Simulation summary

formula & functional & remark & standard deviation over samples of the long-range migration barrier from the deepest site (charge +1) [eV] \\
\hline
interstitial H in amorphous InGaZnO4 of low density (5.24 g/cm³) & HSE06 & a learned potential made the glass; the activation energy is too high, to judge by measurements & 0.13 \\
H_i defect in amorphous In-Zn oxide, cation ratio In:Zn = 1:2 & r2SCAN & a learned potential made the glass; the activation energy is too high, to judge by measurements & 0.17 \\